compound & space group & system & functional & remark & result \\
\hline
baddeleyite (zirconia) & - & fluorine-fluorine pair ($\mathrm{F_{O}}$–$\mathrm{F_{O}}$), charge +1, spin 1/2, on the O site with 3 Zr at a mean 2.09 Å and the O site with 3 Zr at a mean 2.09 Å, about C1 symmetry, nucleus: F with 3 Zr at 2.20 to 2.29 Å and 1 O at 2.49 Å, part of the defect, 2.21 Å from the atom with the most spin & PBEsol on HSE06 geometries & in a test radical the isotropic part was over 25% off the all-electron value & isotropic ¹⁹F hyperfine coupling constant -3.56 MHz; ¹⁹F axial hyperfine parameter (A∥ − a$_{iso}$)/2 7.69 MHz \\
zircon-type ZrSiO$_4$ & - & fluorine-nitrogen pair ($\mathrm{F_{O}}$–$\mathrm{N_{O}}$), charge -1, spin 1/2, about Cs symmetry, nucleus: F with 1 Si at 1.67 Å and 2 Zr at 2.26 to 2.57 Å, part of the defect, 2.26 Å from the atom with the most spin & DD-PBE0 on HSE06 geometries & this charge is never the stable one & isotropic ¹⁹F hyperfine coupling constant -11.3 MHz; ¹⁹F axial hyperfine parameter (A∥ − a$_{iso}$)/2 16.3 MHz; local spin population from Voronoi analysis 0.040 electrons \\
anatase titanium dioxide & - & fluorine-nitrogen pair ($\mathrm{F_{O}}$–$\mathrm{N_{O}}$), charge +1, spin 1/2, about Cs symmetry, nucleus: F with 3 Ti at 2.05 to 2.26 Å, part of the defect, 2.54 Å from the atom with the most spin & DD-PBE0 on HSE06 geometries & this charge is never the stable one & isotropic ¹⁹F hyperfine coupling constant -8.93 MHz; ¹⁹F axial hyperfine parameter (A∥ − a$_{iso}$)/2 -4.51 MHz; local spin population from Voronoi analysis 0.002 electrons \\
β-gallium oxide & C2/m & calcium-fluorine pair ($\mathrm{Ca_{Ga}}$–$\mathrm{F_{O}}$), charge +1, spin 1/2, on the O site with 3 Ga at a mean 1.91 Å and the Ga site with 6 O at a mean 2.00 Å, about C1 symmetry, nucleus: F with 2 Ga at 1.90 to 2.18 Å and 1 Ca at 2.24 Å, part of the defect, 3.58 Å from the atom with the most spin & DD-PBE0 on HSE06 geometries & - & isotropic ¹⁹F hyperfine coupling constant -0.38 MHz; ¹⁹F axial hyperfine parameter (A∥ − a$_{iso}$)/2 1.28 MHz; local spin population from Voronoi analysis 0.000 electrons \\
monoclinic hafnium oxide & - & fluorine-zirconium pair ($\mathrm{F_{O}}$–$\mathrm{Zr_{Hf}}$), charge 0, spin 1/2, on the O site with 3 Hf at a mean 2.08 Å, about C1 symmetry, nucleus: F with 2 Hf at 2.10 to 2.25 Å and 1 Zr at 2.22 Å, part of the defect, 2.22 Å from the atom with the most spin & PBEsol on HSE06 geometries & in a test radical the isotropic part was over 25% off the all-electron value & isotropic ¹⁹F hyperfine coupling constant 6.99 MHz; ¹⁹F axial hyperfine parameter (A∥ − a$_{iso}$)/2 20.9 MHz \\
magnesium oxide & - & boron-fluorine pair ($\mathrm{B_{Mg}}$–$\mathrm{F_{O}}$), charge -1, spin 1/2, about Cs symmetry, nucleus: F with 4 Mg at 1.88 to 2.18 Å, part of the defect, 2.55 Å from the atom with the most spin & HSE & in a test radical the isotropic part was over 25% off the all-electron value & isotropic ¹⁹F hyperfine coupling constant 56.8 MHz; ¹⁹F axial hyperfine parameter (A∥ − a$_{iso}$)/2 16.5 MHz \\
hafnium silicate & I4$_1$/amd & fluorine-lanthanum pair ($\mathrm{F_{O}}$–$\mathrm{La_{Hf}}$), charge -1, spin 1/2, about Cs symmetry, nucleus: F with 1 Si at 1.85 Å, 1 Hf at 2.37 Å and 1 La at 2.42 Å, part of the defect, 1.85 Å from the atom with the most spin & HSE & this charge is never the stable one; in a test radical the isotropic part was over 25% off the all-electron value & isotropic ¹⁹F hyperfine coupling constant -4.77 MHz; ¹⁹F axial hyperfine parameter (A∥ − a$_{iso}$)/2 1.55 MHz \\
HfZrO4 & Pc & F on O's site next to La on Zr's site, polar orthorhombic phase, Hf and Zr in alternate (001) planes, charge +1, spin 1/2, on the O site with 2 Hf and 1 Zr at a mean 2.11 Å, about C1 symmetry, nucleus: F with 2 Hf at 2.11 to 2.19 Å and 1 La at 2.47 Å, part of the defect, 3.42 Å from the atom with the most spin & HSE & a lower, rearranged state exists; in a test radical the isotropic part was over 25% off the all-electron value & isotropic ¹⁹F hyperfine coupling constant 0.20 MHz; ¹⁹F axial hyperfine parameter (A∥ − a$_{iso}$)/2 1.29 MHz \\
4H-silicon carbide & P6$_3$mc & fluorine-scandium pair ($\mathrm{F_{C}}$–$\mathrm{Sc_{Si}}$), 4H polytype, charge -1, spin 1/2, on the hexagonal site of Si and the quasi-cubic site of C, about Cs symmetry, nucleus: F with 1 Si at 1.61 Å and 1 Sc at 2.02 Å, part of the defect, 2.02 Å from the atom with the most spin & HSE & in a test radical the isotropic part was over 25% off the all-electron value & isotropic ¹⁹F hyperfine coupling constant 49.0 MHz; ¹⁹F axial hyperfine parameter (A∥ − a$_{iso}$)/2 52.9 MHz \\
wurtzite GaN & P63mc & F on N's site next to P on N's site, charge +1, spin 1/2, about C1 symmetry, nucleus: F with 3 Ga at 1.99 to 2.29 Å, part of the defect, 2.53 Å from the atom with the most spin & PBEsol on HSE06 geometries & this charge is never the stable one; in a test radical the isotropic part was over 25% off the all-electron value & isotropic ¹⁹F hyperfine coupling constant 1058 MHz; ¹⁹F axial hyperfine parameter (A∥ − a$_{iso}$)/2 97.1 MHz \\
silicon & - & tellurium-fluorine pair ($\mathrm{Te_{Si}}$–$\mathrm{F_{i}}$), charge 0, spin 1/2, about C3v symmetry, nucleus: F with 1 Si at 1.72 Å, part of the defect, 6.02 Å from the atom with the most spin & PBEsol on HSE06 geometries & the cell is far too small for this state; sensitive to the k-mesh; in a test radical the isotropic part was over 25% off the all-electron value & isotropic ¹⁹F hyperfine coupling constant 29.5 MHz; ¹⁹F axial hyperfine parameter (A∥ − a$_{iso}$)/2 1.70 MHz \\
theta-alumina & C2/m & fluorine-magnesium pair ($\mathrm{F_{O}}$–$\mathrm{Mg_{Al}}$), charge +1, spin 1/2, on the O site with 3 Al at a mean 1.83 Å and the Al site with 6 O at a mean 1.93 Å, about C1 symmetry, nucleus: F with 2 Al at 1.78 to 2.09 Å and 1 Mg at 2.13 Å, part of the defect, 3.11 Å from the atom with the most spin & PBEsol on HSE06 geometries & HSE06, which gave the structure, may spread the hole too far; in a test radical the isotropic part was over 25% off the all-electron value & isotropic ¹⁹F hyperfine coupling constant -2.81 MHz; ¹⁹F axial hyperfine parameter (A∥ − a$_{iso}$)/2 0.83 MHz \\
alpha-quartz germanium dioxide & P3$_1$21 & fluorine-hydrogen pair ($\mathrm{F_{O}}$–$\mathrm{H_{i}}$), charge +1, spin 1/2, about C1 symmetry, nucleus: F with 1 Ge at 1.72 Å, part of the defect, 3.08 Å from the atom with the most spin & PBEsol on HSE06 geometries & this charge is never the stable one; in a test radical the isotropic part was over 25% off the all-electron value & isotropic ¹⁹F hyperfine coupling constant 12.2 MHz; ¹⁹F axial hyperfine parameter (A∥ − a$_{iso}$)/2 1.29 MHz \\